Crystal, Symmetry, Case, Theory, Remark, Result
double perovskite calcium magnesium tungstate, -, V_W center, r²SCAN with HSE06 band edges, further charges may be stable, transition level above valence band (-5/-6) 3.83 eV; transition level below conduction band (-5/-6) 1.02 eV
Mg3CdTe4, "P-43m, #215", Al_Mg center, DD-RSH-CAM, -, transition level above valence band (+1/-1) 2.99 eV; transition level below conduction band (+1/-1) 0.35 eV
InGa3O6, P-1, Mg on In's site, r²SCAN with HSE06 band edges, further charges may be stable, transition level above valence band (0/-1) 1.36 eV; transition level below conduction band (0/-1) 2.40 eV
KSnO(PO4), "Pna21, #33", "Sb_Sn center, site 4a at 0.25 0.75 0.8", DFT-HSE06, -, transition level above valence band (+1/-1) 4.08 eV; transition level below conduction band (+1/-1) 1.10 eV
hafnium zirconate, "Pc, #7", "Al_Hf-La_Hf complex, an ordered alloy", DFT-r2SCAN, the host may rearrange around Al_Hf–La_Hf(+2); the host may rearrange around Al_Hf–La_Hf(+1), transition level above valence band (+2/+1) -0.24 eV
CaAl2Te4, "P4/nbm, #125", Al_Te center, DFT-HSE06, further charges may be stable, transition level above valence band (+3/+1) 0.34 eV; transition level below conduction band (+3/+1) 1.63 eV; transition level above valence band (+1/0) 1.35 eV; transition level below conduction band (+1/0) 0.63 eV; transition level above valence band (0/-1) 1.63 eV; transition level below conduction band (0/-1) 0.35 eV
Cs5Nb2S4Cl9, "Immm, #71", "V_Cs center, site 2a at 0 0 0", DFT-HSE06, further charges may be stable, transition level above valence band (0/-1) 0.61 eV; transition level below conduction band (0/-1) 2.07 eV
In3AlO6, R-3, Co on In's site, r²SCAN with HSE06 band edges, further charges may be stable, transition level above valence band (+2/+1) 0.63 eV; transition level below conduction band (+2/+1) 2.71 eV; transition level above valence band (+1/0) 1.21 eV; transition level below conduction band (+1/0) 2.12 eV; transition level above valence band (0/-1) 2.42 eV; transition level below conduction band (0/-1) 0.92 eV